amorphous InZnO_x (In/Zn = 1/2), Zn atom (bonded to 4 O; 2.44 Å from the defect) at interstitial H (charge +1; as a hydroxyl; nearest metals Zn at 2.4 Å, Zn at 2.6 Å, Zn at 2.6 Å, Zn at 2.6 Å and Zn at 2.7 Å); DFT (r2SCAN) (remark: not checked against measurements; a learned potential made the glass; the structure isn't a minimum in HSE06; without the cell's charged background, about 0.2 eV higher per unit of positive charge; with the core hole its sign may differ); Zn 1s binding energy shift without final-state effects, relative to the Zn average in the defect-free film 0.53 eV; defect-induced initial-state shift in the Zn 1s binding energy of the same atom -0.02 eV
NHN on Ru(0001); rev-vdW-DF2 (remark: this method missed its lab check); formation energy with NH3(g) and H2(g) as reference states 1.10 eV
a-InGaZnO (In:Ga:Zn = 3:1:1), O atom (bonded to 2 In and 2 Zn; 3.83 Å from the defect) at interstitial H (charge +1; as a hydroxyl; nearest metals In at 2.5 Å, Zn at 2.6 Å, In at 2.8 Å, In at 2.8 Å and Zn at 2.8 Å); DFT (r2SCAN) (remark: such values missed their lab check; a learned potential made the glass; includes a lasting rearrangement of the glass); C_Q(¹⁷O) 2.69 MHz; EFG asymmetry parameter η 0.67
C2H5SH(ads) on clean Mo(110), coverage 0.89 per nm², reacted: split into C2H5S (on Mo) and H (on Mo), 1 S-H bond opened; rev-vdW-DF2 (remark: the same calculation in r2SCAN+rVV10 missed its lab check; other products may be lower); E_ads for reactive adsorption from the gas phase (negative if exothermic) -3.35 eV
acetylacetone (enol) adsorbed on a free sheet of graphene, coverage 0.77 per nm², intact; r2SCAN+rVV10; nearest nonbonded approach of adsorbate H to surface C 2.81 Å
SiF2CH3* → CH3* + SiF2* on Si-terminated Mo5Si3(110); rev-vdW-DF2 (remark: not checked against measurements); ΔEr (each adsorbed species calculated separately) -0.04 eV
reactant complex (RC) of the protolysis NbCl5(g) + HCOOH(g) → Nb(HCOO)Cl4(g) + HCl(g), singlet; r2SCAN-D4//ωB97X-D3(BJ) (remark: not checked against measurements); H_rel (298 K, separated reactants as zero) -76.7 kJ mol⁻¹
the reaction SiI3CH3* → SiI2CH3* + I* on Si-terminated tetragonal MoSi2(112); optB88-vdW//rev-vdW-DF2 (remark: not checked against measurements); ΔEr (each adsorbed species calculated separately) -1.49 eV